DFT results

1. CH$_{8}$N$_{3}$O$_{4}$PS [C2/c]: r²SCAN+rVV10 shifted to the HSE06 gap n(589 nm) at 33° from the a axis 1.69, n$_{b}$(589 nm) 1.69, index of refraction at 589 nm for light polarized 50° from the c-axis 1.73
2. BaLaBi2Se6 [P21/c]: r²SCAN+rVV10 shifted to the HSE06 gap n$_{b}$(589 nm) 3.64, index of refraction at 589 nm for light polarized 22° from the c-axis 4.47, n(589 nm) at 25° from the a axis 5.04
3. CdMn$_{3}$Cl$_{8}$ [R$\bar{3}$m]: r²SCAN+U+rVV10 shifted to the HSE06 gap RI at 589 nm (polarization ⊥ c) 1.87, index of refraction for c-polarized light (589 nm) 1.82
4. MgCd$_{2}$O$_{3}$ [Cc]: r²SCAN shifted to the HSE06 gap n$_{b}$(589 nm) 2.30, n(589 nm) at 35° from the a axis 2.31, index of refraction at 589 nm for light polarized 53° from the c-axis 2.33
5. bismuth iron chromium oxide [R3]: r²SCAN+U shifted to the HSE06 gap RI at 589 nm (polarization ⊥ c) 2.68, index of refraction for c-polarized light (589 nm) 2.57
6. Cs$_{2}$MnTiTe$_{4}$ [Fddd]: r²SCAN+rVV10 shifted to the HSE06 gap refractive index n$_{a}$ at 589 nm 3.26, n$_{b}$(589 nm) 2.60, index of refraction for c-polarized light (589 nm) 2.88
7. Rb$_{2}$PaF$_{6}$ [P4$_{2}$/mnm]: r²SCAN shifted to the HSE06 gap RI at 589 nm (polarization ⊥ c) 1.40, index of refraction for c-polarized light (589 nm) 1.42
8. Sc$_{6}$OsO$_{12}$ [R$\bar{3}$]: r²SCAN shifted to the HSE06 gap RI at 589 nm (polarization ⊥ c) 2.30, index of refraction for c-polarized light (589 nm) 2.35
9. CsGdZnTe$_{3}$ [Cmcm]: r²SCAN+rVV10 shifted to the HSE06 gap refractive index n$_{a}$ at 589 nm 2.97, n$_{b}$(589 nm) 2.65, index of refraction for c-polarized light (589 nm) 2.92
10. CaZnGeO$_{4}$ [Cmcm]: r²SCAN shifted to the HSE06 gap refractive index n$_{a}$ at 589 nm 1.77, n$_{b}$(589 nm) 1.83, index of refraction for c-polarized light (589 nm) 1.84
11. C$_{5}$H$_{8}$N$_{2}$O [P$\bar{1}$]: r²SCAN+rVV10 shifted to the HSE06 gap n(589 nm) at 40° from the b axis 1.52, n(589 nm) at 42° from the a axis 1.59, index of refraction at 589 nm for light polarized 27° from the c-axis 1.79
12. Ca$_{2}$O(OH)$_{2}$ [P$\bar{3}$m1]: r²SCAN+rVV10 shifted to the HSE06 gap RI at 589 nm (polarization ⊥ c) 1.68, index of refraction for c-polarized light (589 nm) 1.67
13. Cd(PF$_{6}$)Cl [P1]: r²SCAN+rVV10 shifted to the HSE06 gap n(589 nm) at 35° from the b axis 1.51, index of refraction at 589 nm for light polarized 29° from the c-axis 1.53, refractive index n$_{a}$ at 589 nm 1.66
14. SrMg$_{2}$TcN$_{4}$ [Pmn2$_{1}$]: r²SCAN shifted to the HSE06 gap refractive index n$_{a}$ at 589 nm 1.98, n$_{b}$(589 nm) 2.27, index of refraction for c-polarized light (589 nm) 2.00
15. CaMn$_{2}$F$_{10}$ [C2]: r²SCAN+U shifted to the HSE06 gap index of refraction for c-polarized light (589 nm) 1.54, n$_{b}$(589 nm) 1.62, refractive index along a* (λ = 589 nm) 1.65
16. C12H16N2NiO8 [P-1]: r²SCAN+rVV10 shifted to the HSE06 gap n(589 nm) at 7° from the b axis 1.53, n(589 nm) at 29° from the a axis 1.84, index of refraction at 589 nm for light polarized 41° from the c-axis 1.89
17. C$_{8}$H$_{8}$O$_{2}$ [P$\bar{1}$]: r²SCAN+rVV10 shifted to the HSE06 gap n(589 nm) at 38° from the a axis 1.51, n(589 nm) at 47° from the b axis 1.88, n(589 nm) at 45° from the b axis 2.05
18. InTaF$_{6}$ [P1]: r²SCAN shifted to the HSE06 gap index of refraction at 589 nm for light polarized 35° from the c-axis 1.70, n(589 nm) at 34° from the b axis 1.70, index of refraction at 589 nm for light polarized 59° from the c-axis 1.73
19. AcCoIO6 [P312]: r²SCAN shifted to the HSE06 gap RI at 589 nm (polarization ⊥ c) 1.97, index of refraction for c-polarized light (589 nm) 1.88
20. C$_{12}$H$_{16}$BrFN$_{2}$Pd [P$\bar{1}$]: r²SCAN+rVV10 shifted to the HSE06 gap n(589 nm) at 46° from the a axis 1.60, index of refraction at 589 nm for light polarized 48° from the c-axis 1.88, n(589 nm) at 27° from the b axis 1.91
21. K4CaF6 [R-3c]: r²SCAN shifted to the HSE06 gap RI at 589 nm (polarization ⊥ c) 1.40, index of refraction for c-polarized light (589 nm) 1.41
22. C$_{14}$H$_{16}$N$_{6}$O$_{4}$ [P2$_{1}$]: r²SCAN+rVV10 shifted to the HSE06 gap n(589 nm) at 30° from the a axis 1.64, n$_{b}$(589 nm) 1.71, index of refraction at 589 nm for light polarized 41° from the c-axis 1.83
23. KTlOsF6 [C2]: r²SCAN shifted to the HSE06 gap n(589 nm) at 30° from the a axis 1.60, index of refraction at 589 nm for light polarized 28° from the c-axis 1.60, n$_{b}$(589 nm) 1.62
24. RaCrF$_{6}$ [C2/m]: r²SCAN+U shifted to the HSE06 gap n(589 nm) at 21° from the a axis 1.60, n$_{b}$(589 nm) 1.67, index of refraction at 589 nm for light polarized 33° from the c-axis 1.68
25. RbKSn$_{2}$Bi$_{2}$ [P3m1]: r²SCAN+rVV10 shifted to the HSE06 gap RI at 589 nm (polarization ⊥ c) 4.67, index of refraction for c-polarized light (589 nm) 3.02
26. Fe$_{3}$Ge$_{2}$O$_{8}$ [P2$_{1}$/c]: r²SCAN+U shifted to the HSE06 gap index of refraction at 589 nm for light polarized 23° from the c-axis 1.78, n$_{b}$(589 nm) 2.11, n(589 nm) at 51° from the a axis 2.17
27. ScRhCl$_{6}$ [C2]: r²SCAN+rVV10 shifted to the HSE06 gap n(589 nm, E ⊥ ab) 2.05, refractive index n$_{a}$ at 589 nm 2.13, n$_{b}$(589 nm) 2.14
28. Rb$_{4}$As$_{3}$ [Cmcm]: r²SCAN+rVV10 shifted to the HSE06 gap refractive index n$_{a}$ at 589 nm 1.86, n$_{b}$(589 nm) 2.65, index of refraction for c-polarized light (589 nm) 1.86
29. CaZn$_{2}$(O$_{2}$)(PO$_{4}$)$_{2}$ [Pbcn]: r²SCAN shifted to the HSE06 gap refractive index n$_{a}$ at 589 nm 1.60, n$_{b}$(589 nm) 1.61, index of refraction for c-polarized light (589 nm) 1.59
30. Rb$_{3}$PbIn$_{3}$O$_{8}$ [R$\bar{3}$m]: r²SCAN shifted to the HSE06 gap RI at 589 nm (polarization ⊥ c) 1.99, index of refraction for c-polarized light (589 nm) 1.88
31. RbReCl$_{4}$ [Cmcm]: r²SCAN+rVV10 shifted to the HSE06 gap refractive index n$_{a}$ at 589 nm 2.30, n$_{b}$(589 nm) 1.47, index of refraction for c-polarized light (589 nm) 1.64
32. Li$_{3}$NdEr$_{2}$Se$_{6}$ [C2/m]: r²SCAN shifted to the HSE06 gap n(589 nm, E ⊥ ab) 2.54, refractive index n$_{a}$ at 589 nm 2.70, n$_{b}$(589 nm) 2.70